Simulation summary

CsLi2As in R-3m; AM05; calculated smallest direct gap 0.533 eV